Computed values

compound; space group; system; method; volume [Å³/atom]
ZrHfCN; R3m; (101̄0) plane strained biaxially by -2.4%; DFT-PBEsol; 11.6
Pb₃Ge₂Te₅; R3̄m; -; DFT (LDA); 29.3